Computed values

- Mn_Cu in Cu(110) (site depth 1.2 Å): rev-vdW-DF2 height of Mn above the clean surface's top atoms -1.12 Å, displacement of Mn from the lattice site 0.04 Å, distance from Mn to the nearest Cu 2.52 Å, Bader charge of Mn 0.54 e, change in the slab's magnetic moment 4.0 μB, largest displacement of a host atom 0.05 Å